Task: estimate the PBE+D3(BJ) result for rhombohedral Nb3WS4Te4 in R3m, No. 160 (remark: doubtful: the cell and its end members may not have kept one structure).
Answer: mixing enthalpy with respect to R3m WSTe and R3m NbSTe -0.905 meV/atom

Q: What does PBE+D3(BJ) give for monoclinic NbWS2Te2 in Pm, No. 6 (remark: doubtful: the cell and its end members may not have kept one structure)?
A: The mixing enthalpy with respect to R3m WSTe and R3m NbSTe is 0.828 meV/atom.